DFT-r2SCAN run on F_O defect in amorphous InGaZnO4 with a low mass density of 4.75 g cm⁻³, at an O site originally bonded to Ga at 1.82 Å, In at 2.06 Å, In at 2.11 Å (remark: a learned potential made the glass; not checked against measurements; one site in one model; in a larger cell the conduction band may take its electrons; the ion has left its site, so it's more like an interstitial near a neutral vacancy) finished: (+/-) charge transition level below the CBM = -0.68 eV
DFT-HSE06 run on N_O in amorphous In-Ga-Zn-O (In:Ga:Zn = 3:1:2), at an O site originally bonded to Zn at 1.93 Å, Zn at 1.94 Å, In at 2.05 Å (remark: a learned potential made the glass; not checked against measurements, and a related check on crystals missed; a single hole may be bound too weakly; one site in one model) finished: donor ionization energy (+/0) = 0.84 eV, (0/-) charge transition level below the CBM = 0.30 eV, (+/0) charge transition level above the VBM = 1.36 eV, acceptor ionization energy (0/-) = 1.90 eV
DFT-HSE06 run on N_O in amorphous In-Ga-Zn-O (In:Ga:Zn = 1:1:2), mean over sites (remark: a learned potential made the glass; not checked against measurements, and a related check on crystals missed; a single hole may be bound too weakly) finished: donor ionization energy (+/0) = 1.07 eV, (0/-) charge transition level below the CBM = 1.03 eV, (+/0) charge transition level above the VBM = 1.43 eV, acceptor ionization energy (0/-) = 1.46 eV
DD-PBE0 run on an interstitial O2 molecule in amorphous In-Ga-Zn oxide (In:Ga:Zn = 2:1:3), at a site beside a void where it rests at charge 0 as a triplet O2 molecule, with O bonded to Zn at 2.15 Å, and O bonded to no metal (remark: a learned potential made the glass; not checked against measurements, and a related check on crystals missed; one site in one model) finished: (0/2-) charge transition level below the CBM = 0.68 eV, (0/-) charge transition level below the CBM = 1.05 eV, (-/2-) charge transition level below the CBM = 0.31 eV
HISS run on hydrogen interstitial (H_i) in a-In-Ga-Zn-O with In:Ga:Zn = 2:1:2, 161-atom sample no. 5 (remark: a learned potential made the glass; not checked against measurements) finished: energy below the CB edge at which the formation energies of the most stable +1 site and the most stable -1 site cross (hydride only for charge -1) = -0.61 eV, (+1/-1) charge transition level below the conduction band minimum, between the most stable site of each charge state = -0.61 eV
HISS run on O interstitial in amorphous In-Ga-O (In:Ga = 2:1), at a site where it rests at charge 0 as a peroxide ion, with O bonded to In at 2.26 Å, In at 2.35 Å, and O bonded to Ga at 1.93 Å, In at 2.21 Å, In at 2.40 Å (remark: a learned potential made the glass; not checked against measurements, and a related check on crystals missed; a single hole may be bound too weakly; one site in one model) finished: (0/-) charge transition level below the CBM = 1.66 eV, acceptor ionization energy (0/-) = 1.86 eV
DD-PBE0 run on substitutional N on the O site in amorphous Ga-Zn-O (Ga:Zn = 5:1), at an O site originally bonded to Ga at 1.79 Å, Ga at 1.88 Å, Ga at 1.91 Å (remark: a learned potential made the glass; not checked against measurements, and a related check on crystals missed; one site in one model) finished: (+/-) charge transition level below the CBM = 2.45 eV, (+/-) charge transition level above the VBM = 2.18 eV
DFT-HSE06 run on N on O's site in amorphous In-Ga-Zn oxide (In:Ga:Zn = 3:2:1), at an O site originally bonded to Ga at 1.88 Å, Zn at 2.15 Å, In at 2.17 Å, Ga at 2.25 Å (remark: a learned potential made the glass; not checked against measurements, and a related check on crystals missed; a single hole may be bound too weakly; one site in one model) finished: donor ionization energy (+/0) = 1.25 eV, (0/-) charge transition level below the CBM = 1.15 eV, (+/0) charge transition level above the VBM = 1.22 eV, acceptor ionization energy (0/-) = 1.31 eV